Computed values

## monoclinic UTi2O6 in C2/m, #12, bismuth-for-titanium substitution (Bi(Ti)), 1 of 8 replaced
DFT (PBEsol) results
net spin magnetization integrated over the cell: 7 μ_B
largest local spin magnetic moment μ_spin: 1.314 μ_B

## orthorhombic MoReSe4 in Pmmn, #59, isolated sheet, 1L
PBEsol+DMFT results
largest paramagnetic-state d-shell local moment at long times: 0.107 μ_B
largest instantaneous d-electron local moment: 1.762 μ_B
effective mass enhancement: 1.042